With harmonic transition-state theory on r²SCAN+rVV10//rev-vdW-DF2, we obtain for the reaction CH3CH2NHCH3* → CH3CHNHCH3* + H* on Co/Si-terminated CoSi2(110) (remark: the same calculation in rev-vdW-DF2 missed its lab check on barriers) a log10(k$_{1}$/s⁻¹), forward step, T = 200 °C of 4.9, a log10(k$_{1}$/s⁻¹), forward step, T = 300 °C of 6.2, a log10(k$_{1}$/s⁻¹), forward step, T = 400 °C of 7.1, a base-10 logarithm of the per-site reverse rate constant in s⁻¹ at 300 °C and unit coverages of 3.5 and a log₁₀ of the surface reaction probability per collision from the gas phase at 300 °C of -0.3.